Calculations on the TiN/o-Hf₀.₅Zr₀.₅O₂/TiN stack in short circuit ((001)-oriented Pca2_1 film, N-terminated (111) electrodes) (8 cation planes thick, ordered alloy, rock-salt TiN strained to fit the film, abrupt single-domain model, polarization counted from cubic fluorite, with 1/2 H added for each outermost cation at its top interface, polarized toward the top interface, planes counted from the interface that the polarization points away from) with r2SCAN+rVV10 (remark: not checked against measurements; an electrode reconstructed) yield a polar cation–anion offset (out of plane, cation plane no. 2) of 0.34 Å, a polar cation–anion offset (out of plane, cation plane no. 3) of 0.34 Å, a polar cation–anion offset (out of plane, cation plane no. 4) of 0.35 Å, a polar cation–anion offset (out of plane, cation plane no. 5) of 0.35 Å, a polar cation–anion offset (out of plane, cation plane no. 6) of 0.37 Å and a polar cation–anion offset (out of plane, cation plane no. 7) of 0.38 Å.